compound, case, functional, remark, result
"clean, unfunctionalized surface of amorphous HfO₂", "reaction HfCp(NMe2)3 → Hf(C5H5)(NMe2)2* + NMe2* (HfCp(NMe2)3 = (cyclopentadienyl)tris(dimethylamido)hafnium), supercell area of 1.19 nm²", optB88-vdW//r2SCAN+rVV10, not checked against measurements; one patch of a glass that a learned potential made, reaction energy to the adsorbed products relative to the separated reactants (annealed surface) -3.95 eV
bare TiN(100), "MoCl5 adsorbed on a full inhibitor layer of octylphosphonic acid (bound by OctPO3H2 → PC8H18O3* + ½ H2; 5.0 per nm²), 1.78 nm² cell, gas at 10 Pa", transition-state theory on optB88-vdW//r2SCAN+rVV10, "not checked against measurements; the adsorbed precursor is ionized, so this holds only at about one per cell; with estimated vibrations", "log10 of the fractional coverage of physisorbed or chemisorbed intact molecules in equilibrium with the gas at 400 °C, not counting reactions -5.4"